Computed values

ωB97M-V/SMD//B3LYP-D4 with no outer waters predicts that [Fe(C4H4O6)(H2O)4]⁺(aq) (octahedral, sextet, ligand bound by 1 alcohol O and 1 carboxyl O, protonated at alcohol O and carboxyl O; ligand, in any protonation state: L-tartrate) has a Wiberg bond order from Fe to the ligand's alcohol O of 0.62, a Fe–ligand Wiberg bond order (carboxyl O donor) of 0.33, a minimum iron–water Wiberg bond index of 0.17 and a highest WBI among the Fe–H2O bonds of 0.22.